First-principles data

Task: estimate the DFT-PBEsol result for the band of the bend of OH bonded to Ga and W (mixed with the W-F stretch of F bonded to W; the lower in wavenumber of 2 such; one mode per cell) at the reacting site after the step O-H* + WF6 → O-WF5* + HF on amorphous InGaZnO4 slab bearing 6.9 OH per square nanometer of surface (A_cell = 1.2 nm²) (remark: such values missed their lab check in r2SCAN+rVV10; one small patch, and a learned potential made the glass; the product may have lower forms).
Answer: harm. freq. 677 cm^-1

Q: What does rev-vdW-DF2 give for the band of the O-H stretch of hydrogen-bonded OH bonded to Si (one mode per cell) at the reacting site after the step O-HfCl3* + MeOH → O-HfCl2(OMe)* + HCl (earlier: HfCl4 binds at O-H and loses Cl as HCl) on α-cristobalite SiO2(101) with 4.9 single silanols per nm² (1.6 nm² cell) (remark: such values missed their lab check in r2SCAN+rVV10; the product may have lower forms)?
A: The harm. freq. is 3277 cm^-1.

Q: What does r2SCAN+rVV10 give for the band of the Si-H stretch of SiH bonded to three Ru (one mode per cell) at the reacting site before the step SiH2* → SiH* + H* (earlier: SiH4 dissociates at its bond to H, then the fragment gives H to the face) on Ru(0001) (clean) (A_cell = 1.0 nm²) (remark: such values missed their lab check in r2SCAN+rVV10; one H had left the Si atom beforehand, which the equation doesn't show)?
A: The harm. freq. is 2161 cm^-1, the 0→1 transition wavenumber (Morse oscillator estimate) is 2080 cm^-1 and the harmonic freq. (deuterated, H → D) is 1557 cm^-1.

Q: What does rev-vdW-DF2 give for the band of the wag of CH2 bonded to C and Ir (one mode per cell) at the reacting site after the step Pt(MeCp)Me3 → C9H15Pt* + H* (Pt(MeCp)Me3 dissociates at a C-H bond of the ring's methyl) on Ir(111) (clean) (A_cell = 1.0 nm²) (remark: such values missed their lab check in r2SCAN+rVV10; the product may have lower forms)?
A: The harm. freq. is 990 cm^-1.